DFT results

Q: What does r2SCAN give for V_O + H near the interface of a-Al2O3 on a-InGaZnO4 (1.5 Å into the amorphous InGaZnO4 from interface 1) (remark: one site in one model; a nearby site is lower; a lower state of another sort isn't counted; a lower structure may be missing; the passivant doesn't stay bonded at the defect; includes a wider rearrangement of the stack; not checked against measurements)?
A: The binding energy of H relative to interstitial H at 4.7 Å into the amorphous InGaZnO4, positive for bound, EF at the a-InGaZnO4 VBM is -0.27 eV, the binding energy (positive if bound) relative to interstitial H 4.7 Å into the amorphous InGaZnO4, Fermi level at mid-gap of amorphous InGaZnO4 is -0.27 eV and the binding energy versus interstitial H 4.7 Å into amorphous InGaZnO4, positive if bound, n-type limit with EF at the a-InGaZnO4 CBM is -0.27 eV.